Calculated properties

Calculations on the (103) surface of HoRh2Si2 (I4/mmm, #139) with r2SCAN yield a work function of 4.27 eV.

With r2SCAN, we obtain for the (110) surface of MgZr3N (Pm-3m) a work function of 3.40 eV.

Calculations on the (20-21) surface of ScRuP (P-62m, #189) with r2SCAN yield a work function of 3.88 eV.

With r2SCAN, we obtain for the (114) surface of Hf3Rh4Si4 (Immm, #71) a work function of 4.25 eV.

With r2SCAN, we obtain for the (011) surface of YCu6In6 (Immm, #71) a work function of 4.27 eV.

With r²SCAN+rVV10, we obtain for the (01-15) surface of Zr2NiAl3 (R-3m) a work function of 4.00 eV.

Calculations on the (10-11) surface of C40 NbSi2 (P6222) with r2SCAN yield a work function of 4.68 eV. In experiments on NbSi2 (P6222), the work function is 4.34 eV.

With LDA, we obtain for the (131) surface of Hf3Ni2Si3 (Cmcm, #63) (without spin polarization) a work function of 4.58 eV.

Calculations on the (01-12) surface of Zr3N2 (R-3c, #167) with r2SCAN yield a work function of 2.94 eV.

Calculations on the (20-1) surface of La2Sc3Ga4 (P21/c) with r²SCAN+rVV10 yield a work function of 3.43 eV.

With r2SCAN, we obtain for the (211) surface of PtGe2 (Fm-3m, #225) a work function of 4.57 eV.

With r2SCAN, we obtain for the (201) surface of PtBiSb (P213) a work function of 4.54 eV.